{"formula": "As4BIn3", "sg": "Pm", "case": "+1.5% uniaxial deformation along [010]", "xc": "DFT (LDA)", "strain energy per atom [meV per atom]": 1.281, "axial stress under uniaxial loading (tensile positive) [GPa]": 1.151}
{"formula": "MgTe4Y2", "sg": "P-6m2", "xc": "HSE06@PBE", "theoretical min. direct gap [eV]": 1.906}
{"formula": "CdI2-type stannic selenide", "case": "+3.6% shear deformation between [1-100] and [0001]", "xc": "r²SCAN+D3(BJ)", "remark": "doubtful", "conduction-band effective mass [m₀]": 0.33, "experiment": "unstrained SnSe2 (trigonal, P-3m1): electron mass = 0.4 m_e"}
{"formula": "indium monochloride (InCl)", "case": "freestanding sheet", "xc": "HSE06@PBE", "theoretical min. direct gap [eV]": 3.539}
{"formula": "PtS4Zr", "sg": "P2/m", "case": "ε_biax = -2% in the (100) plane", "xc": "HSE06@PBE", "theoretical min. direct gap [eV]": 1.659}
{"formula": "Mn", "sg": "I4/mmm", "xc": "DFT-PBE", "net magnetic moment μ [μB/atom]": 0.00}
{"formula": "Cu2CdSnO4", "sg": "P312", "case": "+1% biaxial strain in the (10-10) plane", "xc": "DFT-PBEsol", "V/N [Å³/atom]": 13.9}
{"formula": "S8Se2Sn4Ti", "sg": "P3m1", "xc": "PET-MAD-S 1.6+D3(BJ) (machine-learned potential)", "formation enthalpy [eV per atom]": -0.74}